DFT results

Li3AgI4 [Pmn21] by DFT-PBE -> crystal density 3.87 g/cc, energy above the lowest-energy combination of other phases 1 meV/atom, cohesive energy 2.57 eV atom⁻¹
tetragonal ZnMnCaGe₂ [I4̄m2, no. 119] by DFT-r2SCAN -> crystal density 5.38 g/cc, energy above the lowest-energy combination of other phases 3 meV/atom, cohesive energy 3.36 eV atom⁻¹, DOS(E_F) 0.34 per eV per atom
monoclinic BaS₂O₇ (barium pyrosulfate) [C2, no. 5] by DFT-r2SCAN -> crystal density 3.31 g/cc, energy above the lowest-energy combination of other phases 26 meV/atom, cohesive energy 4.70 eV atom⁻¹
monoclinic KFeS₂ (potassium dithioferrate) [P2₁/c, no. 14] by DFT-r2SCAN -> crystal density 2.68 g/cc, energy above the lowest-energy combination of other phases 25 meV/atom, cohesive energy 3.87 eV atom⁻¹ [observed: KFeS2 (C2/c): density = 2.563 g/cm³]
trigonal Zr₃Lu₃B₂S₄ [P3̄m1, no. 164], NM calculation by DFT-PBE -> crystal density 7.39 g/cc, cohesive energy 6.03 eV atom⁻¹, DOS(E_F) 0.42 per eV per atom
rhombohedral ordered Cs₀.₅Rb₀.₅InF₃ [R3, no. 146] by DFT-r2SCAN -> crystal density 4.64 g/cc, energy above the lowest-energy combination of other phases 44 meV/atom, cohesive energy 3.86 eV atom⁻¹
tetragonal AuCs₂Cl [P4/mmm, no. 123] by r2SCAN+rVV10 -> crystal density 5.82 g/cc, energy above the lowest-energy combination of other phases 18 meV/atom, cohesive energy 2.98 eV atom⁻¹
orthorhombic MnI₂ (manganese(II) iodide) [Pnnm, no. 58] by r2SCAN+U+rVV10 -> crystal density 5.10 g/cc, energy above the lowest-energy combination of other phases 57 meV/atom [observed: MnI2 (P-3m1): density = 5 g/cm³]